Task: estimate the TM result for tetragonal YC2 (space group I4/mmm, no. 139) (ε = +2% along [110], all other strain components zero).
Answer: computed band gap 0.0 eV
Measurements on unstrained YC2 (CaC2 type (C11a), body-centred tetragonal, I4/mmm) find a band gap of 0 eV (a metal, no gap).

Task: estimate the DFT (r2SCAN) result for BaSc4O7 (space group Pmmn).
Answer: density 3.883 g/cm³, mean distance to the nearest neighbour 2.065 Å, lattice constant a 3.943 Å, lattice constant b 14.64 Å, lattice constant c 6.361 Å and mean distance from the Sc site to its 4 nearest neighbours 2.044 Å

Q: What does DFT-PBEsol give for Pb6MoW3O18 (space group R3)?
A: The mean electron effective mass is 1.16 electron masses.

Task: estimate the DFT (r2SCAN) result for BaPtTeS6 (space group P312).
Answer: elastic constant C13 31.35 GPa, elastic constant C33 55.42 GPa, elastic constant C44 17.83 GPa, Poisson's ratio (Hill average) 0.334, longitudinal speed of sound in a polycrystal 4.004 km/s and transverse speed of sound in a polycrystal 2.000 km/s

Q: What does MACE-MPA-0 (machine-learned potential) give for Ti5WPt4 intermetallic (space group P4/mmm, no. 123)?
A: The shear modulus (Hill average) is 50.18 GPa, the Young's modulus (Hill average) is 137.7 GPa, the elastic constant C11 is 224.8 GPa, the elastic constant C12 is 182.9 GPa, the elastic constant C13 is 138.8 GPa and the elastic constant C33 is 249.0 GPa.

Task: estimate the PBEsol+DMFT result for AgCo4 intermetallic (space group I4/m, no. 87) (ε_biax = +3% in the (001) plane).
Answer: largest lasting moment of a d shell in the paramagnet 1.049 μB, largest instantaneous moment of a d shell 1.685 μB and mass enhancement of the quasiparticles 2.937

Q: What does PET-OMAD-S (machine-learned potential) give for Ag5Cu3 intermetallic (space group I4mm, no. 107) (ε = -3% along [100], all other strain components zero)?
A: The energy relative to the unstrained cell is 7.359 meV/atom and the uniaxial stress, positive in tension is -5.404 GPa.

Task: estimate the PET-MAD-S 1.6 (machine-learned potential) result for barium gallium aluminum germanide (Ba2Ga3Al4Ge) (space group P-4m2, no. 115) (ε_biax = +4.5% in the (001) plane).
Answer: energy relative to the unstrained cell 25.02 meV/atom and mean in-plane stress, positive in tension 3.703 GPa

Task: estimate the rVV10 result for Na2H11PO8 (space group Pmn21, no. 31) (-1.5% strain applied along the [100] axis) (remark: without LO-TO splitting).
Answer: highest zone-center phonon frequency 3445 cm⁻¹

Q: What does OFR2 give for tin selenide (SnSe) (space group I4/mmm, no. 139)?
A: The reflectance at 589 nm is 54.78 %, the extinction coefficient at 589 nm is 3.027, the refractive index at 193 nm is 1.343 and the extinction coefficient at 193 nm is 1.462.
As measured, SnSe (Pnma) has a refractive index of 3.595 (long-wavelength limit, n infinity).

Q: What does SCAN give for niobium tantalum molybdenum selenide (Nb2TaMoSe8) (space group Pmm2, no. 25)?
A: The density of states within about 0.4 eV of the Fermi level is 0.581 states/eV per atom.

Q: What does PET-OMAD-S (machine-learned potential) give for Sr8InN4 (space group R-3m)?
A: The elastic constant C44 is 4.44 GPa and the Poisson's ratio (Hill average) is 0.284.

Q: What does PET-OMat-S (machine-learned potential) give for monoclinic AlNbO4 (space group C2/m) (+1.6% uniaxial strain along [010])?
A: The volume is 12 Å³ per atom.

Q: What does DFT-PBEsol give for ordered Mg0.4Hg0.4Zn0.2Se (space group Imm2, no. 44) (remark: doubtful)?
A: The mean electronic relative permittivity is 8.523 and the long-wavelength refractive index (mean over directions) is 2.919.

Task: estimate the DFT (r2SCAN) result for Sr2TeSe2 (space group I4/mmm) (at 2 GPa).
Answer: mean electron effective mass 0.31 electron masses

Task: estimate the DFT (r2SCAN) result for neptunium sulfide (Np2S5) (space group P42/nmc, no. 137) (remark: doubtful: the k-mesh, or the interpolation on it, may be too coarse).
Answer: net magnetic moment 0.9 μB per atom